Compound & Space group & System & Method & Remark & Result \\
\hline
Y$_4$Zn$_3$Sn & R$\bar{3}$m & Er$_\text{Y}$ (next to 1 Sn, 6 Y and 7 Zn), site fraction 1/16 & DFT-PBEsol & - & D(E) averaged from about 0.4 eV below to about 0.4 eV above E$_F$ 0.825 states/eV per atom; spin polarisation in the vicinity of the Fermi level -15.93 %; net μ$_{spin}$ per cell 2.656 μ_B; largest on-site spin moment 2.490 μ_B \\
Mg$_3$Ni$_2$In$_2$ & R$\bar{3}$m & - & optPBE-vdW & - & D(E) averaged from about 0.4 eV below to about 0.4 eV above E$_F$ 0.383 states/eV per atom \\
Nb$_2$AlC MAX phase & - & Au$_\text{Al}$, site fraction 1/8 & DFT (LDA) & - & D(E) averaged from about 0.4 eV below to about 0.4 eV above E$_F$ 0.420 states/eV per atom \\
RhNiCuZn & F$\bar{4}$3m & - & DFT-PBEsol & - & D(E) averaged from about 0.4 eV below to about 0.4 eV above E$_F$ 1.309 states/eV per atom \\
CuMn$_4$GaSe$_8$ & I$\bar{4}$m2 & neutral Va$_\text{Se}$ (next to 1 Ga and 3 Mn), 28 atoms per supercell & DFT-PBEsol & - & D(E) averaged from about 0.4 eV below to about 0.4 eV above E$_F$ 0.634 states/eV per atom; spin polarisation in the vicinity of the Fermi level 3.65 %; net μ$_{spin}$ per cell 29.01 μ_B; largest on-site spin moment 3.630 μ_B \\
Zr3Mn2Au & P4/mmm & - & MS0 & - & D(E) averaged from about 0.4 eV below to about 0.4 eV above E$_F$ 0.581 states/eV per atom \\
Sr$_2$CaPt$_7$Al$_2$ & C2/m & - & OFR2 & - & D(E) averaged from about 0.4 eV below to about 0.4 eV above E$_F$ 0.402 states/eV per atom \\
GeSi$_9$C$_2$ & Pmm2 & neutral Va$_\text{Si}$ (site 9 of 9), 48 atoms per supercell & r²SCAN+D3(BJ)-ATM & - & D(E) averaged from about 0.4 eV below to about 0.4 eV above E$_F$ 0.086 states/eV per atom \\
Hf$_4$ZnInN$_2$ & P$\bar{6}$m2 & - & DFT-PBEsol & - & D(E) averaged from about 0.4 eV below to about 0.4 eV above E$_F$ 0.328 states/eV per atom \\
PtCu5 & Cm & neutral Cu vacancy (site 3 of 5), 36-atom cell & DFT-PBEsol & - & D(E) averaged from about 0.4 eV below to about 0.4 eV above E$_F$ 0.402 states/eV per atom \\
Cu10Sn5Te13I2 & P1 & far pair & HSE12s & doubtful: the average over energy may be far from the value at the Fermi level itself, and can even change the other way & D(E) averaged from about 0.4 eV below to about 0.4 eV above E$_F$ 0.208 states/eV per atom \\
Hf$_2$Ta$_2$Se$_7$Te & Pm & Cl$_\text{Se}$ (site 5 of 7), site fraction 1/14 & rVV10 & - & D(E) averaged from about 0.4 eV below to about 0.4 eV above E$_F$ 0.451 states/eV per atom \\
Ti$_2$PdSi$_2$ & C2/m & neutral Va$_\text{Ti}$ (site 1 of 2), 30 atoms per supercell & DFT (r2SCAN) & - & D(E) averaged from about 0.4 eV below to about 0.4 eV above E$_F$ 0.568 states/eV per atom \\
Sc6TeSSe & Cm & - & DFT-PBEsol & - & D(E) averaged from about 0.4 eV below to about 0.4 eV above E$_F$ 0.910 states/eV per atom; energy relative to the composition-weighted average of Sc$_6$Te$_2$Se and Sc$_6$S$_2$Se in their C2/m forms 11.53 meV atom⁻¹ \\
La$_2$Ru$_3$Co & R$\bar{3}$m & neutral O$_\text{i}$, 24 atoms per supercell & DFT (r2SCAN) & - & D(E) averaged from about 0.4 eV below to about 0.4 eV above E$_F$ 0.908 states/eV per atom; spin polarisation in the vicinity of the Fermi level -14.83 %; net μ$_{spin}$ per cell 3.595 μ_B; largest on-site spin moment 1.498 μ_B \\
La$_6$RuIr$_2$Rh & R3 & neutral Rh$_\text{i}$, 30 atoms per supercell & DFT (r2SCAN) & - & D(E) averaged from about 0.4 eV below to about 0.4 eV above E$_F$ 0.499 states/eV per atom \\